DFT results

formula  space group  method  computed band gap [eV]
orthorhombic Zr$_3$HgAl  Cmmm  DFT (PBEsol)  0.00